Computed values

Formula, Case, Functional, Remark, Share of the named motion in the band [%]
amorphous SiO2 with 4.1 OH per nm², "band of the rock of CH3 bonded to Si (mixed with the antisymmetric Si-C stretch of CH3 bonded to Si; the 3rd highest in wavenumber of 3 such; one mode per cell) at the reacting site after the step O-H* + SiMe3(NMe2) → O-SiMe2(NMe2)* + CH4, 1.5 nm² cell", r2SCAN+rVV10, "one small patch, and a learned potential made the glass; noisy force constants; the product may have lower forms", 59
hydroxylated (1̄11) face of monoclinic-phase HfO₂ with singly coordinated OH at 2.3 nm⁻² and bridging OH at 2.3 nm⁻², "band of the bend of CH bonded to two C (mixed with the bend of OH bonded to two Hf; the 8th highest in wavenumber of 9 such; one mode per cell) at the reacting site after the step OH* + aniline → NHPh* + H2O, 1.3 nm² per periodic cell", r2SCAN+rVV10, the product may have lower forms, 72
bare silicon (001) surface with a 2×1 reconstruction, "band of the wag of SiH2 bonded to C and Ge (mixed with the rock of CH3 bonded to Si; one mode per cell) at the reacting site after the step SiH3CH3(g) → SiH2CH3* + H* (at the two atoms of one dimer (bare Si and bare Ge)), 2.4 nm² per periodic cell", r2SCAN+rVV10, the product may have lower forms, 46
(0001)-oriented β-Si₃N₄ with 6.0 NH₂ and 6.0 NH surface species per nm², "band of the bend of NH bonded to two Si (the highest in wavenumber of 3 such; one mode per cell) at the reacting site after the step N-H* + SiMe2(NMe2)2 → N-SiMe2(NMe2)* + HNMe2, 1.5 nm² per periodic cell", r2SCAN+rVV10, the product may have lower forms, 79